{"compound": "monoclinic La2 Na1 O6 Ta1", "space_group": "P2₁/c", "method": "G₀W₀@r2SCAN", "theoretical G₀W₀ quasiparticle band gap [eV]": 6.59}
{"compound": "baddeleyite-type tantalum oxynitride", "system": "native N interstitial", "method": "r2SCAN, against HSE06's band edges", "donor transition level below the conduction band minimum [eV]": 1.32, "acceptor ionization energy [eV]": 1.80, "min(E_T − E_V, E_C − E_T) for the deepest defect level [eV]": 1.32}
{"compound": "orthorhombic Ca3 O7 Sn2", "space_group": "Cmc2₁", "method": "r²SCAN", "crystal density [g cm⁻³]": 4.99, "E_compound − E_competing phases [meV atom⁻¹]": 25, "atomization energy per atom [eV/atom]": 5.31}
{"compound": "orthorhombic Ba1 Cu1 Er1 S3", "space_group": "Cmcm", "method": "r2SCAN+rVV10", "remark": "4f moments left out", "magnetic moment [μ_B/atom]": 0.0}
{"compound": "rhombohedral potassium hexachlorotantalate(V)", "space_group": "R-3", "system": "(11-20) face", "method": "the study of adsorption in HSE06 (starting from r2SCAN+rVV10's structures)", "CO adsorption energy (HSE06) [eV]": -0.07}
{"compound": "trigonal Co4 Fe3 Ge2", "space_group": "P-3m1", "method": "r²SCAN", "K_0 [GPa]": 202}
{"compound": "A7 antimony", "system": "(01-12) face", "measured": "Sb (R-3m): work function 4.63 eV", "method": "r2SCAN+D4", "workfunction [eV]": 4.2}
{"compound": "orthorhombic Bi1 O4 Sc1", "space_group": "Cmmm", "method": "r2SCAN+rVV10", "magnetic moment [μ_B/atom]": 0.0}
{"compound": "HgCdTe2", "space_group": "I-42d", "system": "neutral Hg vacancy, Hg-rich", "method": "r2SCAN+rVV10", "E_form [eV]": 1.5}
{"compound": "orthorhombic Al1 B1 V1", "space_group": "Cmcm", "system": "(010) face", "method": "the study of adsorption in HSE06+D4 (starting from r2SCAN's structures)", "oxygen adsorption energy E_ads at the HSE06-D4 level [eV]": -1.44}
{"compound": "orthorhombic chromium sulfide chloride", "space_group": "Pmmn", "method": "r2SCAN+rVV10", "crystal density [g cm⁻³]": 3.32, "E_compound − E_competing phases [meV atom⁻¹]": 0, "atomization energy per atom [eV/atom]": 4.01}
{"compound": "tetragonal Ga4 Sb2 Sn1 Te1", "space_group": "P-42m", "system": "(110) face", "method": "HSE06, as a correction to r2SCAN+rVV10", "HSE06 depth of the valence band maximum below the vacuum level [eV]": 4.64, "depth of the HSE06 conduction band edge below the vacuum level at the most stable surface [eV]": 4.24}